According to r²SCAN, the point defect Te_{Si} in diamond cubic silicon (ground-state configuration in each charge state) has an isotropic principal value of the elastic dipole (positive if it expands the crystal) (charge +1, Fermi level at the valence band top) of 7.7 eV.
At the r²SCAN level, a vanadium interstitial in diamond-cubic germanium (Fd3̄m) (at the global minimum of its migration energy profile) (remark: this method missed its lab check) shows an isotropic principal value of the elastic dipole (positive if it expands the crystal) (charge +2, Fermi level at the valence band top) of 6.5 eV.
According to GGA-PBEsol, Zn on Nb's site in Nb (Im-3m) (remark: this method missed its lab check) has an isotropic principal value of the elastic dipole (positive if it expands the crystal) of -4.1 eV.
At the HSE level, the point defect Al_{Si} in 3C-silicon carbide (F4̄3m) (ground-state configuration in each charge state) (remark: not checked against measurements) shows an isotropic principal value of the elastic dipole (positive if it expands the crystal) (charge -1, Fermi level at the valence band top) of 5.5 eV.
According to RPBE, the point defect Li_{Fe} in bcc iron (Im3̄m) (remark: this method missed its lab check) has an isotropic principal value of the elastic dipole (positive if it expands the crystal) of 1.5 eV.
At the r²SCAN level, the point defect Sb_{Ni} in nickel disilicide (NiSi₂) (Fm3̄m) (remark: not checked against measurements) shows an isotropic principal value of the elastic dipole (positive if it expands the crystal) of 28.9 eV.
At the r²SCAN level, In on Ti's site in rock-salt TiC (Fm-3m) (remark: not checked against measurements) shows an isotropic principal value of the elastic dipole (positive if it expands the crystal) of 12.1 eV.
According to GGA-PBEsol, the point defect W_{Ta} in body-centered cubic tantalum (remark: this method missed its lab check) has an isotropic principal value of the elastic dipole (positive if it expands the crystal) of -3.0 eV.
At the RPBE level, Cd on Ni's site in B2 NiAl (Pm-3m) (remark: not checked against measurements) shows an isotropic principal value of the elastic dipole (positive if it expands the crystal) of 11.5 eV.
According to RPBE, the point defect V_{Al} in CsCl-type ruthenium aluminide (remark: not checked against measurements) has an isotropic principal value of the elastic dipole (positive if it expands the crystal) of -7.2 eV.
At the r²SCAN level, the point defect Al_{W} in alpha-tungsten (remark: the same calculation in PBEsol missed its lab check) shows an isotropic principal value of the elastic dipole (positive if it expands the crystal) of -2.8 eV.
At the r²SCAN level, the point defect Mn_{Au} in face-centered cubic gold (remark: the same calculation in PBEsol missed its lab check) shows an isotropic principal value of the elastic dipole (positive if it expands the crystal) of -1.8 eV.